Simulation summary

r2SCAN+D4 predicts that a neutral gallium-on-aluminum antisite defect (Ga_Al) (site 1 of 3) in monoclinic ordered In0.5Ga0.125Al0.375N in No. 8 (32-atom cell, from the pure elements) has a defect formation energy of 1.86 eV. WC gives a neutral Hf interstitial in Ba2HfZrO6 in Fm-3m (40-atom cell, from the pure elements) (remark: doubtful: it includes the strain energy of another functional's geometry) a defect formation energy of 7.56 eV. r2SCAN predicts that a neutral Co vacancy in Co2Hf3Si4 in C2/m (27-atom cell, from the pure elements) has a defect formation energy of 1.27 eV. PBEsol predicts that a neutral boron interstitial defect (B_i) in cubic Zr3InC in No. 221 (40-atom cell, from the pure elements) has a defect formation energy of 0.35 eV. BEEF-vdW predicts that a neutral platinum interstitial (Pt_i) in trigonal LaPtAlO6 in No. 149 (27-atom cell, from the pure elements) (remark: doubtful: it includes the strain energy of another functional's geometry) has a defect formation energy of -1.13 eV. HSE06 gives a neutral molybdenum-on-titanium antisite defect (Mo_Ti) in rhombohedral Zr2TiMoC4 in No. 160 (32-atom cell, from the pure elements) (remark: doubtful: it includes the strain energy of another functional's geometry) a defect formation energy of 1.81 eV. LDA predicts that a neutral oxygen interstitial (O_i) in rhombohedral SrInB2O6 in No. 148 (40-atom cell, from the pure elements) (remark: doubtful: it includes the strain energy of another functional's geometry) has a defect formation energy of 0.54 eV. r2SCAN gives a neutral Ga vacancy (5-fold site) in Y2Au4ZnGa3 in P-4m2 (30-atom cell, from the pure elements) a defect formation energy of 1.20 eV. PET-OMat-S (machine-learned potential) gives a neutral vacant chlorine site (Va_Cl) (next to 5 Li) in orthorhombic Li5CrCl8 in No. 65 (28-atom cell, from the pure elements) a defect formation energy of 2.65 eV. BEEF-vdW gives a neutral oxygen interstitial defect (O_i) in orthorhombic In2GaBAs4 in No. 25 (32-atom cell, from the pure elements) (remark: doubtful: it includes the strain energy of another functional's geometry) a defect formation energy of -2.29 eV. PET-OMAD-S (machine-learned potential) gives a neutral vacant copper site (Va_Cu) (5-fold site) in tetragonal Ca2Cu3NiAs4 in No. 115 (30-atom cell, from the pure elements) a defect formation energy of 0.22 eV. PBEsol predicts that a neutral antimony-on-yttrium antisite defect (Sb_Y) in tetragonal Y2Sc2CSb2 in No. 139 (35-atom cell, from the pure elements) has a defect formation energy of 3.24 eV. LDA gives a neutral vacant tin site (Va_Sn) (site 1 of 3) in trigonal ordered Sn0.25Si0.75 in No. 156 (36-atom cell, Si-rich) (remark: doubtful: it includes the strain energy of another functional's geometry) a defect formation energy of 3.57 eV. OFR2 gives a neutral yttrium interstitial (Y_i) in orthorhombic YAgS2 in No. 62 (32-atom cell, from the pure elements) (remark: doubtful: it includes the strain energy of another functional's geometry) a defect formation energy of -0.46 eV. MACE-MPA-0 (machine-learned potential) predicts that a neutral Ni-on-Ge antisite (4-fold site) in Ba2Pt4NiGe3 in P-4m2 (30-atom cell, from the pure elements) has a defect formation energy of 1.28 eV. PBEsol predicts that a neutral lanthanum-on-ruthenium antisite defect (La_Ru) (7-fold site) in triclinic La8Ru3Pt2 in No. 2 (26-atom cell, from the pure elements) has a defect formation energy of 0.27 eV. PBEsol predicts that a neutral vacant aluminum site (Va_Al) (site 5 of 5) in rhombohedral In2Al5P5As2 in No. 160 (42-atom cell, from the pure elements) (remark: doubtful: it relaxed to a cell whose proportions differ from the given one's by over 8%) has a defect formation energy of 4.94 eV. r2SCAN predicts that a neutral Pt-on-Zn antisite (9-fold site) in Pt2Zn3Sn2 in P63/mmc (42-atom cell, from the pure elements) has a defect formation energy of 0.36 eV. BEEF-vdW predicts that a neutral tin-on-silver antisite defect (Sn_Ag) in tetragonal AgSn2 in No. 139 (27-atom cell, Ag-rich) (remark: doubtful: it includes the strain energy of another functional's geometry) has a defect formation energy of 0.31 eV. LDA gives a neutral S vacancy (site 1 of 3) in Mg2Pb3S3Se2 in Cm (30-atom cell, from the pure elements) (remark: doubtful: it includes the strain energy of another functional's geometry) a defect formation energy of 3.05 eV. r2SCAN gives a neutral Ir vacancy in SrCa2Ir in Cmcm (24-atom cell, from the pure elements) a defect formation energy of 1.26 eV. vdW-DF2 gives a neutral oxygen interstitial defect (O_i) in triclinic ordered Ga0.7Al0.3 in No. 2 (30-atom cell, Ga-rich) (remark: doubtful: it includes the strain energy of another functional's geometry) a defect formation energy of -3.00 eV. PBEsol gives a neutral vacant zirconium site (Va_Zr) (site 2 of 4) in monoclinic Zr4Mo4CN7 in No. 6 (32-atom cell, from the pure elements) a defect formation energy of 3.20 eV. r2SCAN gives a neutral Al vacancy (site 3 of 3) in Sc3InAl3N7 in Cm (42-atom cell, from the pure elements) a defect formation energy of 8.01 eV.